Calculated properties

Formula	System	Functional	Remark	Result
bare (10-10) surface of GaN	ordered monolayer of the phosphonic acid C2H7O3P (R-PO(OH)2 → RPO3H* + H*, R = ethyl, H* on a surface anion)	r²SCAN+rVV10 on rev-vdW-DF2 geometries	not checked against measurements; a small difference, which magnifies errors; at one density or more, protons moved, so the layer isn't quite the equation's product	ΔE_rxn per additional molecule for a coverage change from 2.43 to 3.04 nm⁻² (exothermic if negative) -6.3 eV; ΔE_rxn per additional molecule for a coverage change from 3.04 to 4.06 nm⁻² (exothermic if negative) -1.8 eV
As dangling bond (backed by two Ga and one In) with O in place of the As near the interface of Al2O3 on In0.5Ga0.5As(110)	in In0.5Ga0.5As, 1.0 Å from interface 2 (lower (110) face of In0.5Ga0.5As, against Al2O3)	HSE06	one site in one model; one charge is only metastable; the defect moves or rebonds away from this site; this method missed its lab check	ε(-1/-2) − E_VBM, In0.5Ga0.5As -0.47 eV
gaseous SiCl3(hfac)	name: trichloro(hexafluoroacetylacetonato)silane	G0W0@ωB97X-D3(BJ)//ωB97X-D3(BJ)	-	binding energy of occupied level 19 counted down from the HOMO, degenerate levels counted once 17.3 eV; binding energy of occupied level 20 counted down from the HOMO, degenerate levels counted once 17.4 eV; binding energy of occupied level 21 counted down from the HOMO, degenerate levels counted once 17.9 eV; binding energy of occupied level 22 counted down from the HOMO, degenerate levels counted once 18.9 eV
initially clean amorphous InGaZnO4 in which O is replaced by 2 F, 7.7 per square nanometre	recoil ejection of ZnF from the surface, kick along the outward normal to the group ZnF as a whole with ligands that it shared with its neighbours, which has 1 Zn-O, 3 Zn-F and 1 F-Ga bonds to the surface and whose Zn lies 1.01 Å below the highest atom, 1.16 nm² cell at 0 K, one trajectory after a recoil of 7.113 eV	r²SCAN molecular dynamics	may be off, as the trajectory didn't conserve energy well; a learned potential made the glass	ejection angle from the surface normal as the ZnF2 clears the surface 30 °; lateral center-of-mass kinetic energy of ZnF2 upon detachment from the surface 0.22 eV; rotation-vibration kinetic energy of the ZnF2 fragment as it breaks free of the surface 0.74 eV; substrate kinetic energy as ZnF2 escapes from the surface 0.88 eV; Δr_max of the slab atoms as the ejected ZnF2 comes clear 1.23 Å
reaction Ru(CH3)Cp(CO)2* → Ru(CH3)(CO)2* + (Cp)* on Ru(0001) precovered with 1.9 (Cp) per nm²	in-plane cell area 1.59 nm²	harmonic transition-state theory on r²SCAN+rVV10//rev-vdW-DF2	the same calculation in rev-vdW-DF2 missed its lab check on clean surfaces' barriers; only an estimate, as no saddle converged; may be too fast, as any rise to the separated fragments isn't counted	decadic logarithm of the forward rate coefficient in s⁻¹ at 200 °C 8.3; decadic logarithm of the forward rate coefficient in s⁻¹ at 300 °C 9.1; decadic logarithm of the forward rate coefficient in s⁻¹ at 400 °C 9.7; decadic logarithm of the reactive sticking coefficient at 300 °C in the absence of blocking by the layer 0.0
conversion of adsorbed CoCl2 and adsorbed SiCl3 into adsorbed CoCl and adsorbed SiCl4 on Co/Si-terminated CoSi2(110)	-	RPBE//rev-vdW-DF2	this method puts whole depositions too far uphill	ΔE of reaction with adsorbates at infinite separation -0.23 eV
GaSb (F-43m) with Mg on 3.12% of the Ga sites (5.5×10²⁰ cm⁻³)	periodic array of neutral dopants, at the undoped r2SCAN+rVV10 lattice, no spin-orbit coupling	r2SCAN	the same calculation in HSE06 missed its lab check	theoretical doped-minus-undoped band gap difference using the host-like band edges 0.024 eV
interstitial O in amorphous In-Zn oxide (In:Zn = 5:1)	at a site where it rests at charge 0 as a peroxide ion, with O bonded to In at 2.19 Å, In at 2.20 Å, In at 2.64 Å, and O bonded to In at 2.13 Å, In at 2.29 Å	r2SCAN	a learned potential made the glass; not checked against measurements, and a related check on crystals missed; a single hole may be bound too weakly; one site in one model; includes a lasting rearrangement of the glass; a lower form of another sort isn't counted	effective U of the defect -0.44 eV
RhH(CO)4 + Ga(CH3)3 → Rh(CH3)(CO)4 + GaH(CH3)2 (gas-phase ligand exchange)	-	ωB97M-V//ωB97X-D3(BJ)	not checked against measurements	heat of reaction ΔH at 298 K 65.0 kJ/mol; ΔG_r at 1 bar and 100 °C 66.9 kJ/mol; ΔG_r at 1 bar and 200 °C 67.1 kJ/mol; ΔG_r at 1 bar and 300 °C 67.2 kJ/mol; ΔG_r at 1 bar and 400 °C 67.2 kJ/mol
α-cristobalite SiO2(101) slab bearing 4.9 single silanols (≡Si-OH) per square nanometer of surface	band of the bend of OH bonded to Si (mixed with the Si-O stretch of OH bonded to Si; motion of the slab's own bonds; the 3rd highest in wavenumber of 3 such; 2 modes per cell) at the reacting site before the step Hf-O-H* + HfCl4 → Hf-O-HfCl3* + HCl (earlier: HfCl4 binds at O-H and loses Cl as HCl, then H2O replaces the grafted group's Cl with OH, releasing HCl (three times)), in-plane cell area of 1.6 nm²	PBEsol	not checked against measurements	infrared band strength per cell for out-of-plane polarisation 29 km/mol
diantimony tritelluride	recoil event initiated on the antimony sublattice, tetradymite-type (R-3m), 6-fold Te coordination of the PKA, 140 atoms, 0 K, r2SCAN+rVV10 lattice constants, PKA direction [-0.84 1 -0.16 -0.28] in four-index hexagonal notation, 14° from the nearest PKA→neighbour bond vector, passing 0.8 Å from the Te atom 3.1 Å along its path	r²SCAN molecular dynamics	not checked against measurements	stored defect energy after relaxation (10.9 eV PKA) 1.11 eV; stored defect energy after relaxation (11.9 eV PKA) 1.10 eV
reaction Si3H8* + Cl* → SiH3SiH2SiH2* + HCl* on Si-terminated PtSi(011) (axes b < a < c) precovered with 6.3 Cl per nm²	in-plane cell area 1.58 nm²	RPBE//rev-vdW-DF2	not checked against measurements; the layer rearranges into a higher form than its reference, and a lower one may exist	ΔE of reaction with adsorbates at infinite separation 0.52 eV